First-principles data

CaGa₅ in Immm, #71 by DFT (r2SCAN) → ε_2^inter(3 eV) 15, ε_2^inter(5 eV) 3.9
Cu₇Si₂ in P3̄m1, #164 by DFT (r2SCAN) → E_f -0.02 eV per atom
Ba₂RhPtBi₄ in Amm2, #38 by r2SCAN+rVV10 → orbital-resolved DOS at E_F for Ba 5d (eV⁻¹ per Ba atom) 0.29, orbital-resolved DOS at E_F for Rh 4d (eV⁻¹ per Rh atom) 0.59, orbital-resolved DOS at E_F for Pt 5d (eV⁻¹ per Pt atom) 0.27, orbital-resolved DOS at E_F for Bi 6s (eV⁻¹ per Bi atom) 0.035, orbital-resolved DOS at E_F for Bi 6p (eV⁻¹ per Bi atom) 0.40
Tm₅Si₂Sb₂ in Cmce, #64 by DFT (r2SCAN) → density of states at the Fermi level 0.58 per eV per atom
Pd9Cu2Zn in P4/mmm by DFT (r2SCAN) → orbital-resolved DOS at E_F for Pd 4d (eV⁻¹ per Pd atom) 1.16, orbital-resolved DOS at E_F for Cu 3d (eV⁻¹ per Cu atom) 0.16, orbital-resolved DOS at E_F for Zn 3d (eV⁻¹ per Zn atom) 0.010
C₁₅H₆F₄Hg₂N₂O in P2₁, #4 by r2SCAN+rVV10 → E_f -0.16 eV per atom
SrCu₂GeP in I4mm, #107 by DFT (r2SCAN) → principal component of the electric field gradient at the strontium site 0.17 ×10²¹ V/m², (V_xx − V_yy)/V_zz at the Sr site 0.00, absolute value of eQV_zz/h at the strontium nucleus 1.27 MHz, frequency of the uppermost Sr NQR line 0.211 MHz, principal component of the electric field gradient at the copper site 0.97 ×10²¹ V/m², (V_xx − V_yy)/V_zz at the Cu site 0.42
Fr2KScBr6 in Fm-3m by r2SCAN+rVV10 → mean Fr Bader volume 46.4 Å³, mean K Bader volume 19.3 Å³, mean Sc Bader volume 10.2 Å³, mean Br Bader volume 41.3 Å³
K₂ZrTe₃O₁₂ in R3̄m, #166 by hybrid DFT (HSE06) → calculated band gap E_g 3.57 eV
Ca₂Mn(BO₃)₂ in C2/m, #12 by r2SCAN+U shifted to the HSE06 gap → refractive index in the long-wavelength limit 1.77, electronic part of the relative permittivity (ε_el) 3.13, 589 nm refractive index 1.79, long-wavelength Δn 0.060, optical anisotropy Δn (589 nm) 0.062, Abbe number 53
Rb₃Mn₂Cl₈ in C2/m, #12 by r2SCAN+U+rVV10 → E_f -1.78 eV per atom
zinc metagermanate (ZnGeO₃) in Amm2, #38 by DFT (r2SCAN) → CBM effective mass 0.34 m_0
Hf4C2SbP in P-6m2 by DFT (r2SCAN) → orbital-resolved DOS at E_F for Hf 5d (eV⁻¹ per Hf atom) 0.54, orbital-resolved DOS at E_F for C 2p (eV⁻¹ per C atom) 0.14, orbital-resolved DOS at E_F for Sb 5s (eV⁻¹ per Sb atom) 0.046, orbital-resolved DOS at E_F for Sb 5p (eV⁻¹ per Sb atom) 1.00, orbital-resolved DOS at E_F for P 3p (eV⁻¹ per P atom) 0.15
Tl₃VCl₆ in P2₁/c, #14 by r2SCAN+U+rVV10 → effective density of states in the valence band at 300 K 1e+20 per cm³, energy offset ΔE to the next same-spin valence band 0.09 eV, energy distance to the opposite-spin VBM 0.53 eV
BaMnBiF in P4/nmm, #129 by r2SCAN+rVV10 shifted to the HSE06 gap → calculated optical absorption onset relative to E_g 0.02 eV, absorption threshold for vertical transitions at α = 10 μm⁻¹ 2.41 eV, optical absorption coefficient for vertical transitions at a wavelength of 589 nm 3.0 per μm, theoretical maximum power conversion efficiency of a 0.5 μm thick solar cell from direct absorption 31.6 %
BaMn₃(PO₄)₃ in Imma, #74 by r2SCAN+U shifted to the HSE06 gap → refractive index n along [100] at λ = 589 nm 1.36, RI at 589 nm (along b) 1.74, refractive index along the c axis at 589 nm 1.72
MoCrGa in I4mm, #107 by DFT (r2SCAN) → calculated band gap E_g 0.00 eV
CuRuO₃F in P1̄, #2 by r2SCAN shifted to the HSE06 gap → refractive index in the long-wavelength limit 2.75, electronic part of the relative permittivity (ε_el) 7.57, 589 nm refractive index 3.25, long-wavelength Δn 0.399, optical anisotropy Δn (589 nm) 0.587, absorption threshold for vertical transitions at α = 1 μm⁻¹ 2.28 eV
Pt₆In₂BP in I4mm, #107 by DFT (r2SCAN) → E_f -0.44 eV per atom
Sc₄In₂O in I4/mmm, #139 by DFT (r2SCAN) → 400–700 nm absorption cross section per volume of a sphere in water in the small-particle limit 20 μm²/μm³, 700–1350 nm absorption cross section per volume of a sphere in water in the small-particle limit 5.2 μm²/μm³
MgPdPt₂ in P4/mmm, #123 by DFT (r2SCAN) → average volume per atom 15.2 Å3/atom
La₅Ni₂ in C2/c, #15 by DFT (r2SCAN) → average volume per atom 29.2 Å3/atom
Rb₅Ti₂F₁₂ in P1, #1 by r2SCAN+U → Ti–F nearest-neighbor distance 1.86 Å, Rb–F nearest-neighbor distance 2.67 Å
BaYIn2 in P4/mmm by DFT (r2SCAN) → ε_2^inter(0.5 eV) 21, ε_2^inter(0.75 eV) 13, ε_2^inter(1 eV) 14, ε_2^inter(1.25 eV) 22, ε_2^inter(1.5 eV) 23, ε_2^inter(2 eV) 22